Calculated properties

With r2SCAN+rVV10, we obtain for a t-Hf0.5Zr0.5O2 (101) slab in vacuum (P42/nmc, 5 cation layers) (indexed with a = 3.6 Å, b = 3.6 Å, c = 5.2 Å, alternating Hf/Zr planes, +1.5% in-plane biaxial strain, unpassivated) (remark: not checked against measurements) an in-plane stress along the cell's 7.27 Å edge (of the equally strained bulk crystal, positive if tensile) of 4.42 GPa, an in-plane stress perpendicular to the cell's 7.27 Å edge (of the equally strained bulk crystal, positive if tensile) of 2.15 GPa and an in-plane shear stress magnitude along the cell's 7.27 Å edge (of the equally strained bulk crystal) of 0.01 GPa.